{"formula": "KBi₂CuS₄", "sg": "Cmc2₁, no. 36", "case": "(130) facet", "xc": "r²SCAN", "valence band maximum below the vacuum level [eV]": 4.36}